Calculated properties

compound  system  theory  remark  lowest temperature of the ALD window (scanned from 50 to 400 °C) [°C]
thermal ALD cycle Ir(CH2CHCH2)(CO)3 / purge / H2 / purge for Ir on Ir(100)  doses: 10 Pa for 2 s then 100 Pa for 10 s, with 5 s purges  a mean-field microkinetic model on RPBE//rev-vdW-DF2 (worse than guessing on published processes)  this model missed its lab check; the precursor already loosens a ligand as it lands; the model has no sink for the precursor's carbon, so any that stays limits growth; the window has gaps  50
Rh thermal ALD process Rh(CH2CHCH2)3/O2/H2 on Rh(100)  doses: 10 Pa for 2 s then 100 Pa for 10 s then 100 Pa for 10 s, with 5 s purges  a mean-field microkinetic model on r2SCAN+rVV10//rev-vdW-DF2 (worse than guessing on published processes)  this model missed its lab check; the precursor already loosens a ligand as it lands; the model has no sink for the precursor's carbon, so any that stays limits growth; saturation is unsure, as dense layers rebuild the surface  50
Ru growth on Ru(10-15) by thermal ALD with Ru(acac)2(CO)2 as the precursor and O3 followed by H2 as co-reactants  doses: 10 Pa for 2 s then 100 Pa for 10 s then 100 Pa for 10 s, with 5 s purges, acac: acetylacetonate  a mean-field microkinetic model on RPBE//rev-vdW-DF2 (worse than guessing on published processes)  this model missed its lab check; every site acts as a step edge in the model; the model has no sink for the precursor's carbon, so any that stays limits growth  175
TiN-on-TiN(100) thermal ALD (N/Ti-terminated starting surface, Ti(CH3)Cl3 pulse then N2H4 pulse)  doses: 10 Pa for 2 s then 100 Pa for 10 s, with 5 s purges  a mean-field microkinetic model on rev-vdW-DF2 (worse than guessing on published processes)  this model missed its lab check; the model lacks some of a nitride's states, so a lack of growth may be false; growth from the precursor alone may be false; the model has no sink for the precursor's carbon, so any that stays limits growth; the precursor may go on decomposing, so the real window may end far lower; the film may be impure; by-products leave only because the model's crowding weakens their binding  375
thermal ALD of Pt on Pt(111) from Pt(CH2CHCH2)2, then O3  doses: 10 Pa for 2 s then 100 Pa for 10 s, with 5 s purges  a mean-field microkinetic model on optB88-vdW//rev-vdW-DF2 (worse than guessing on published processes)  this model missed its lab check; the precursor already loosens a ligand as it lands; the model has no sink for the precursor's carbon, so any that stays limits growth; saturation is unsure, as dense layers rebuild the surface; near this end, growth that counts as self-limited may still rise with the dose  300